## ScZn2SbO6 (space group R3, no. 146)
r2SCAN results
unit cell dimension a: 5.230 Å
c: 14.04 Å